{"formula": "orthorhombic Rh3Au", "sg": "Cmmm", "xc": "PBEsol+DMFT", "highest long-lived on-site d-electron moment in the paramagnetic (PM) phase [μ_B]": 0.223, "largest instantaneous d-electron local moment [μ_B]": 1.323, "mass enhancement factor": 1.281}
{"formula": "tetragonal Ni5Ag2Sb", "sg": "I4/mmm", "xc": "PBEsol+DMFT", "highest long-lived on-site d-electron moment in the paramagnetic (PM) phase [μ_B]": 0.211, "largest instantaneous d-electron local moment [μ_B]": 1.000, "mass enhancement factor": 1.667}
{"formula": "rhombohedral Zr4Ir2Co", "sg": "R-3m", "xc": "PBEsol+DMFT", "highest long-lived on-site d-electron moment in the paramagnetic (PM) phase [μ_B]": 0.680, "largest instantaneous d-electron local moment [μ_B]": 1.556, "mass enhancement factor": 1.516}
{"formula": "orthorhombic ZrCrSb", "sg": "Pnma", "case": "+1.6% uniaxial deformation along [010]", "xc": "PBEsol+DMFT", "highest long-lived on-site d-electron moment in the paramagnetic (PM) phase [μ_B]": 3.582, "largest instantaneous d-electron local moment [μ_B]": 3.822}